DFT results

GGA-PBE gives C15 ZrZn2 (remark: doubtful) a density of states within about 0.4 eV of the Fermi level of 0.967 states/eV per atom.
LDA gives a neutral nitrogen vacancy (VN) in HfZrN2 in P-6m2, No. 187 (36 atoms per supercell) a density of states within about 0.4 eV of the Fermi level of 0.275 states/eV per atom.
r²SCAN gives Li substituting for Pt (site 2 of 3) in AgPt3Au2 in C2 (5.56% Li) a density of states within about 0.4 eV of the Fermi level of 0.678 states/eV per atom.
GGA-PBEsol predicts that NbB2 (niobium diboride) in Cmmm, No. 65 has a density of states within about 0.4 eV of the Fermi level of 0.324 states/eV per atom, a Drude plasma energy (mean over directions) of 8.503 eV and a resistivity times mean free path, ρλ (mean over directions) of 6.080 10⁻¹⁶ Ω m².